Simulation summary

Compound  Space group  Functional  Remark  Direct optical absorption onset E_onset at 1 μm⁻¹ [eV]  Theoretical optical absorption onset relative to Eg [eV]  Direct optical absorption onset E_onset at 10 μm⁻¹ [eV]  Direct absorption coefficient at 589 nm [per μm]  η_max of an ideal 0.5 μm thick solar cell (direct transitions only) [%]
SrAl2S4  I422  r2SCAN shifted to the HSE06 gap  -  5.33  0.38  5.67  0.00  0.0
C₁₀H₁₀N₄O₆  Fdd2  r2SCAN+rVV10 shifted to the HSE06 gap  -  3.44  0.05  4.75  0.00  1.2
monazite-type BiPO₄  P2₁/c  r2SCAN shifted to the HSE06 gap  -  5.46  0.13  5.94  0.00  0.0
Ca₂As₂O₇  P-1  r2SCAN shifted to the HSE06 gap  -  5.71  0.17  6.52  0.00  0.0
Al₂TeSCl₂  Cm  r2SCAN+rVV10 shifted to the HSE06 gap  -  3.22  0.06  4.81  0.00  2.6
RbKUO₄  I4mm  r2SCAN shifted to the HSE06 gap with spin–orbit coupling  -  3.86  0.56  4.51  0.00  0.3
C₁₁H₉F₃N₂O₃  P-1  r2SCAN+rVV10 shifted to the HSE06 gap  -  3.73  0.13  3.89  0.00  0.5
K₂PdH₄  I4/mmm  r2SCAN shifted to the HSE06 gap  -  3.91  0.00  4.42  0.00  0.1
Rb3VCl6  C2/c  r2SCAN+U+rVV10 shifted to the HSE06 gap  -  3.16  0.12  4.78  0.00  1.0
Zr(SeO₃)₂  P2₁/c  r2SCAN shifted to the HSE06 gap  -  5.47  0.14  5.66  0.00  0.0
CsRb₂AlF₆  R-3m  r2SCAN shifted to the HSE06 gap  -  8.07  0.42  9.60  0.00  0.0
CaZn₂Br₆·6H₂O  C2/m  r2SCAN+rVV10 shifted to the HSE06 gap  -  5.09  0.07  5.72  0.00  0.0
Rb₂Pu₃O₈(SeO₃)₂  P-1  r2SCAN shifted to the HSE06 gap  -  2.83  0.12  2.98  0.00  6.2
PbAl2Sb2O7  R32  r2SCAN shifted to the HSE06 gap with spin–orbit coupling  -  4.32  0.62  4.50  0.00  0.0
C₄H₁₂Cl₂CuN₂₀  P4nc  r2SCAN+rVV10 shifted to the HSE06 gap  -  4.67  0.94  6.80  0.00  0.1
CaMgSe₂  R-3m  r2SCAN shifted to the HSE06 gap  -  3.72  0.36  4.27  0.00  0.5
NpTaO₅  C2/c  r2SCAN shifted to the HSE06 gap  -  3.49  0.15  3.56  0.00  1.3
LiSrPuCl6  P-31c  r2SCAN+rVV10 shifted to the HSE06 gap  -  5.91  2.25  6.20  0.00  0.1
KTmSnCl₆  P312  r2SCAN+rVV10 shifted to the HSE06 gap  4f levels left out  4.79  0.07  4.89  0.00  0.0
C₁₂H₂₄S₄  P2₁  r2SCAN+rVV10 shifted to the HSE06 gap  -  5.47  0.06  6.66  0.00  0.0
Cs₂RbGdF₆  P2₁/c  r2SCAN shifted to the HSE06 gap  -  8.66  0.54  9.33  0.00  0.0
Bi₃TaO₇  P-1  r2SCAN shifted to the HSE06 gap  -  4.02  0.28  4.33  0.00  0.0
AsPO₄  Pnma  r2SCAN+rVV10 shifted to the HSE06 gap  -  6.61  0.12  6.73  0.00  0.0
Rb₄Sb₂S₅  Cm  r2SCAN+rVV10 shifted to the HSE06 gap  -  3.10  0.09  3.61  0.00  3.2
C₁₄H₁₄FeO₇  P2₁  r2SCAN+rVV10 shifted to the HSE06 gap  -  4.62  0.00  4.62  0.00  0.0
RbGeCl₃  P2₁/m  r2SCAN+rVV10 shifted to the HSE06 gap  -  4.64  0.02  4.82  0.00  0.0
KAgH₂  I-42d  r2SCAN shifted to the HSE06 gap  -  3.91  0.72  4.13  0.00  0.1
LiCd₂CrF₈  Cmmm  r2SCAN+U shifted to the HSE06 gap  -  5.73  0.46  7.45  0.00  0.0
C₃₈H₃₀CuN₄O₄  P-1  r2SCAN+rVV10 shifted to the HSE06 gap  -  3.06  0.27  3.34  0.00  3.5
Pb₂Pa₂O₇  Cmmm  r2SCAN shifted to the HSE06 gap  -  4.02  0.82  4.46  0.00  0.1
KMo(SO₄)₂  P-3  r2SCAN+U shifted to the HSE06 gap  -  4.80  0.83  5.22  0.00  0.0
Na3MoO3F3  R3  r2SCAN shifted to the HSE06 gap  -  5.75  0.16  5.79  0.00  0.0